Calculations on the reaction AlH3(N(CH3)3)* → AlH2(N(CH3)3)* + H* on Ir(111) precovered with 11.6 F per nm² (1.03 nm² cell) with RPBE//rev-vdW-DF2 (remark: the saddle has no imaginary mode on a rigid slab; the clean surface's value is doubtful) yield a change in transition-state energy from the clean surface, with both energies relative to the gas of -1.81 eV.
With optB88-vdW//rev-vdW-DF2, we obtain for the reaction MoCp(CO)2(NO)* + H* → Mo(CO)2(NO)* + CpH* on Mo(110) precovered with 11.4 H per nm² (cell cross-section 1.75 nm^2) (remark: the same calculation in rev-vdW-DF2 missed its lab check on clean surfaces' barriers; only an estimate, as no saddle converged; the clean surface's cell may differ in width; the clean surface's value is doubtful) a change in transition-state energy from the clean surface, with both energies relative to the gas of 2.35 eV.
With optB88-vdW//rev-vdW-DF2, we obtain for the reaction Ru(acac)2(CO)2* + H* → Ru(acac)(CO)2* + Hacac* on Ru(0001) precovered with 5.0 H per nm² (1.59 nm² cell, Hacac: acetylacetone (enol), acac: acetylacetonate) (remark: the same calculation in rev-vdW-DF2 missed its lab check on clean surfaces' barriers; the search may have missed a lower arrangement of the layer; only an estimate, as no saddle converged; the clean surface's cell may differ in width; the clean surface's value is doubtful) a change in transition-state energy from the clean surface, with both energies relative to the gas of 0.44 eV.
With RPBE//rev-vdW-DF2, we obtain for the reaction Al(C2H5)3* → Al(C2H5)2* + C2H5* on Al-terminated θ-CuAl2(001) precovered with 2.2 acac per nm² (1.83 nm² cell, acac: acetylacetonate) (remark: the layer has a lower arrangement that the search missed; the surface itself rearranges; the layer rearranges into a higher form than its reference, and a lower one may exist; only an estimate, as no saddle converged; it binds differently on the clean surface; the clean surface's cell may differ in width) a change in transition-state energy from the clean surface, with both energies relative to the gas of 1.90 eV.
Calculations on Cl–H bond scission in adsorbed HCl on Rh(111) with a Cl precoverage of 7.0 × 10^14 cm⁻² (cell cross-section 1.01 nm^2) with r2SCAN+rVV10//rev-vdW-DF2 (remark: the same calculation in rev-vdW-DF2 missed its lab check on clean surfaces' barriers; the slab's lower magnetic state isn't used; it binds differently on the clean surface; the clean surface's value is doubtful) yield a change in transition-state energy from the clean surface, with both energies relative to the gas of 0.57 eV.
With rev-vdW-DF2, we obtain for the reaction Si2H6* → 2 SiH3* on Si-terminated tetragonal MoSi2(112) precovered with 12.1 O per nm² (cell cross-section 1.24 nm^2) (remark: this method missed its lab check on clean surfaces' barriers; the layer has a lower arrangement that the search missed; the surface itself rearranges; the layer rearranges into a lower form than its reference; may include a further rebuilding of the surface; only an estimate, as no saddle converged; it binds differently on the clean surface) a change in transition-state energy from the clean surface, with both energies relative to the gas of 1.31 eV.
Calculations on the reaction ScBr* → Sc* + Br* on Al/Sc-terminated Al3Sc(111) precovered with 12.1 N per nm² (1.16 nm² cell) with optB88-vdW//rev-vdW-DF2 (remark: the same calculation in rev-vdW-DF2 missed its lab check on clean surfaces' barriers; the layer has a lower arrangement that the search missed; the barrier may be too high, as the path starts above the reactants' lowest state; the saddle has no imaginary mode on a rigid slab; the surface itself rearranges; the layer rearranges into a higher form than its reference, and a lower one may exist; may include a further rebuilding of the surface) yield a change in transition-state energy from the clean surface, with both energies relative to the gas of -2.51 eV.
With r2SCAN+rVV10//rev-vdW-DF2, we obtain for the reaction SiH3Cl* → SiH2Cl* + H* on Ni/Si-terminated NiSi(111) precovered with 2.6 Si per nm² (1.16 nm² cell) (remark: the same calculation in rev-vdW-DF2 missed its lab check on clean surfaces' barriers; the clean surface's value is doubtful; it binds differently on the clean surface) a change in transition-state energy from the clean surface, with both energies relative to the gas of 0.18 eV.